{"formula": "amorphous multicomponent oxide with In, Ga and Zn cations in a mole ratio of 3:1:2", "case": "Zn atom (bonded to 4 O; 3.92 Å from the defect) at an O vacancy holding one H (charge +1; as H on metal; the missing O was bonded to 3 In and 1 Zn; nearest metals Zn at 1.7 Å, In at 2.2 Å, In at 2.5 Å, In at 2.6 Å and In at 3.4 Å)", "xc": "HSE06 on r2SCAN geometries", "remark": "such values missed their lab check; a learned potential made the glass; includes a lasting rearrangement of the glass", "C_Q(⁶⁷Zn) [MHz]": -14.8}